First-principles data

crystal  space group  theory  result
K2TiF4Cl2  C2/m  SevenNet-0+D3(BJ) (machine-learned potential)  Voigt–Reuss–Hill shear modulus 9.88 GPa; Young's modulus (Voigt–Reuss–Hill average) 25.72 GPa; highest zone-center phonon frequency of the computed cell 582.5 1/cm; Poisson's ratio (Voigt–Reuss–Hill average) 0.302; longitudinal wave velocity of the polycrystalline aggregate 3.641 km/s; transverse elastic wave velocity in the polycrystal 1.940 km/s
In3PAs2  P63mc  PBEsol  Voigt–Reuss–Hill shear modulus 26.95 GPa; Young's modulus (Voigt–Reuss–Hill average) 70.02 GPa; single-crystal elastic constant C11 96.96 GPa; single-crystal elastic constant C12 43.98 GPa; single-crystal elastic constant C13 31.75 GPa; single-crystal elastic constant C33 113.7 GPa
orthorhombic Au1 Ba4 Mg2 Pt1 Sn4  Imm2  PET-OMat-S (machine-learned potential)  Voigt–Reuss–Hill shear modulus 15.13 GPa; Young's modulus (Voigt–Reuss–Hill average) 39.51 GPa; Poisson's ratio (Voigt–Reuss–Hill average) 0.306; longitudinal wave velocity of the polycrystalline aggregate 2.994 km/s; transverse elastic wave velocity in the polycrystal 1.582 km/s; elastic-constant Debye temperature T<sub>D</sub> 163.3 K
monoclinic Cl1 I1 Sb2 Se2  C2/m  MACE-MPA-0+D3(BJ) (machine-learned potential)  Voigt–Reuss–Hill shear modulus 8.28 GPa; Young's modulus (Voigt–Reuss–Hill average) 21.68 GPa; highest zone-center phonon frequency of the computed cell 226.1 1/cm; excess enthalpy over a mechanical mixture of R-3m SbSeCl and R-3m SbSeI 2.794 meV/atom; Poisson's ratio (Voigt–Reuss–Hill average) 0.309